Compound  Symmetry  Case  Functional  Remark  Result
Si(111), with one OH on each top Si atom  -  band of the Si-O stretch of OH bonded to Si (5 modes per cell) at the reacting site before the step O-H* + SiMe3(NMe2) → O-SiMe3* + HNMe2, 1.2 nm² cell  rev-vdW-DF2  not checked against measurements; an idealized termination  surface-normal component of the infrared intensity per cell 190 km/mol
gaseous GaCl2Br  -  name: bromodichlorogallium  binary-encounter-Bethe (BEB) theory on G0W0 levels//ωB97X-D3(BJ)  not checked against measurements  total electron impact ionisation cross-section at 100 eV 12.5 Å²; total electron impact ionisation cross-section at 200 eV 9.88 Å²; total electron impact ionisation cross-section at 500 eV 5.92 Å²; total electron impact ionisation cross-section at 1000 eV 3.66 Å²
alpha-quartz silica  P3$_2$21, trigonal  hafnium–nitrogen complex ($\mathrm{Hf_{Si}}$–$\mathrm{N_{O}}$), charge +2, spin 1/2, about C1 symmetry, nucleus: O with 2 Si at 1.58 to 1.61 Å, 3.46 Å from the atom with the most spin  HSE06 hybrid DFT  -  principal component of A(¹⁷O) with the smallest absolute value 0.66 MHz; ¹⁷O HFC principal value A$_{ii}$ (second largest in magnitude) 0.73 MHz; ¹⁷O A-tensor eigenvalue of largest magnitude -6.93 MHz; core-polarization contribution to the ¹⁷O isotropic hyperfine coupling constant 1.89 MHz
sapphire (alumina)  -  gold-for-aluminum substitution, charge -1, spin 1/2, about C1 symmetry, nucleus: O with 3 Al at 1.81 to 1.93 Å and 1 Au at 2.05 Å, 2.05 Å from the atom with the most spin  HSE06 hybrid DFT  -  principal component of A(¹⁷O) with the smallest absolute value -24.6 MHz; ¹⁷O HFC principal value A$_{ii}$ (second largest in magnitude) -24.9 MHz; ¹⁷O A-tensor eigenvalue of largest magnitude -83.9 MHz; core-polarization contribution to the ¹⁷O isotropic hyperfine coupling constant 15.7 MHz
Al2Sc  Fd-3m  free-standing 0.95 nm diameter [110] nanowire, 21 atoms per repeat, as Al14Sc7  RPBE on rescaled r²SCAN geometries  -  N(E$_F$) 0.809 states/(eV atom)
reduced-density amorphous InGaZnO$_4$ (ρ = 5.24 g cm⁻³)  -  O atom (of a hydroxyl; neighbours Zn at 2.03 Å (which has 4 O), Zn at 2.12 Å (5 O), In at 2.37 Å (5 O); H at 0.968 Å; 0.97 Å from the defect) at interstitial H (charge -1; as a hydroxyl; nearest metals Zn at 2.5 Å, Zn at 2.6 Å, In at 2.8 Å, Ga at 2.9 Å and Zn at 3.1 Å)  HSE06 on r²SCAN geometries  such values missed their lab check; a learned potential made the glass; the structure isn't a minimum in HSE06; metals trap two of the electrons, and in HSE06 such forms are almost never as stable as charge +1  ¹⁷O quadrupole coupling constant (C_Q) -6.34 MHz; η (EFG) 0.68
a-InGaZnO (In:Ga:Zn = 2:1:2)  -  O atom (bonded to 3 In; 3.53 Å from the defect) at an O vacancy (charge 0; the missing O was bonded to 2 In, 1 Ga and 1 Zn; nearest metals Zn at 1.5 Å, Ga at 1.6 Å, In at 2.7 Å, In at 2.7 Å and Zn at 3.2 Å)  LAK on r²SCAN geometries  such values missed their lab check; a learned potential made the glass  ¹⁷O quadrupole coupling constant (C_Q) 3.57 MHz
[V(C$_2$H$_5$NO$_2$)(OH)(H$_2$O)$_4$]²⁺(aq)  -  octahedral, triplet, ligand bound by 1 carboxyl O, protonated at amine N; ligand, in any protonation state: glycinate  B3LYP-D4/C-PCM with no outer waters  -  highest harmonic vibrational frequency 3821 1/cm
SiO$_2$ on pseudomorphic Si$_{0.75}$Ge$_{0.25}$(001) with the in-plane lattice constant of Si  -  Si dangling bond (backed by two Si and one Ge, a model of the Pb1 centre) near the interface, 1.0 Å into the Si0.75Ge0.25 from interface 1, total charge 0, reaction: Si• + H2S → Si-SH + H  RPBE + transition-state theory with a kT/h prefactor  one path at one site in one model; an end point may not be fully relaxed; not checked against measurements  log₁₀ of the forward reaction rate (s⁻¹) including zero-point energy at 125 °C -7.8; log₁₀ of the forward reaction rate (s⁻¹) including zero-point energy at 400 °C 0.9
ScCp3 adsorbed on Al/Sc-terminated Al3Sc(111) precovered with 2.5 CH3CH(CH2)CH3 per nm²  -  2.03 nm² cell  rev-vdW-DF2  -  smallest bond length between C of the adsorbate and Sc of the surface 2.50 Å; longest Sc-C bond length in the adsorbate 2.59 Å; maximum C–C bond distance in the adsorbate 1.45 Å
gaseous Zn(MeCp)2  -  name: bis(methylcyclopentadienyl)zinc  G0W0@ωB97X-D3(BJ)//ωB97X-D3(BJ)  not checked against measurements  binding energy of occupied level 26, counted from the highest, with levels of like energy grouped 22.5 eV; binding energy of occupied level 27, counted from the highest, with levels of like energy grouped 23.6 eV; binding energy of occupied level 28, counted from the highest, with levels of like energy grouped 26.0 eV; binding energy of occupied level 29, counted from the highest, with levels of like energy grouped 27.0 eV
amorphous InGaO_x (In/Ga = 1/2)  -  O atom (bonded to 1 In and 2 Ga; 3.08 Å from the defect) at interstitial H (charge -1; as H on metal; nearest metals Ga at 1.5 Å, Ga at 2.5 Å, Ga at 3.0 Å, Ga at 3.1 Å and Ga at 3.3 Å)  r2SCAN meta-GGA  not checked against measurements; a learned potential made the glass; usually not the lowest form at this charge; without the cell's charged background, about 0.2 eV higher per unit of positive charge; with the core hole its sign may differ  O 1s binding energy shift in the initial-state approximation, relative to the O mean in the pristine film -0.11 eV; O 1s binding energy shift without final-state effects, relative to the same atom in the absence of the defect -0.12 eV
antipolar orthorhombic (Pbca) Hf0.75Zr0.25O2 with Gd on 6.25% of the cation sites and compensating vacancies on 1.56% of the O sites  -  stress-free, one quasi-random Hf23Zr7Gd2O63 cell  r²SCAN+rVV10  not checked against measurements  short lattice constant of the pseudocubic cell 5.036 Å; intermediate pseudocubic lattice constant 5.082 Å; longest edge of the pseudocubic cell 5.249 Å
heavily Ge-doped InAlP$_2$ (P-4m2) with 6.25% substitution on the Al sublattice (6.8×10²⁰ cm⁻³)  -  ordered-alloy model without spin-orbit coupling, periodic arrangement of neutral dopant atoms, undoped bulk r2SCAN cell dimensions  LAK on r²SCAN geometries  not checked against measurements  calculated centroid of the majority-spin Ge s-derived in-gap level, measured from the valence band maximum 1.75 eV; calculated minimum energy of the majority-spin Ge s impurity band in the band gap, measured from the valence-band edge 1.60 eV; calculated top of the majority-spin Ge s impurity band in the band gap, measured from the valence band maximum 1.84 eV; occupation of the in-gap Ge s level in the majority-spin channel 100 %; share on Ge of the majority-spin Ge s level in the gap 29 %
ordered Hf$_{0.5}$Zr$_{0.5}$O$_2$  Pc, monoclinic  gallium–vacancy complex ($\mathrm{Ga_{Hf}}$–$\mathrm{V_{O}}$), polar orthorhombic phase, Hf and Zr in alternate (001) planes, charge -3, on the O site with 2 Hf at 2.04 to 2.14 Å and 1 Zr at 2.17 Å, atom: Ga with 2 O at 1.99 to 2.05 Å, 1 Hf at 2.81 Å and 1 Zr at 2.90 Å, part of the defect  HSE06 ΔSCF on r²SCAN geometries  such values missed their lab check, which had only other elements  Ga 2p XPS chemical shift vs. Ga on the Hf site (q = -1) -1.75 eV
titanium disilicide (TiSi$_2$)  Cmcm, orthorhombic  phosphorus diffusing interstitially, resting state: P_Si + kicked-out Si  r²SCAN+rVV10 on rescaled r²SCAN geometries  not checked against measurements; the lowest interstitial has a host atom off its site, which may take a high barrier to reach; in the undisturbed crystal it would dissolve less, bind to vacancies more strongly and perhaps move faster; a lower path may have been missed; reaching this path from the most stable site may cost more  migration energy for three-dimensional diffusion excluding zero-point energy 1.48 eV; 3D diffusion barrier with r2SCAN zero-point correction 1.48 eV